{"formula": "AlGa3MgO8Zn", "sg": "R3m", "xc": "PBEsol+D3(BJ)", "remark": "doubtful: it includes the strain energy of another functional's geometry", "energy of mixing ΔE_mix (reference states: Zn2Ga3AlO8 and Mg2Ga3AlO8, both in space group R-3m) [meV/atom]": -1.553}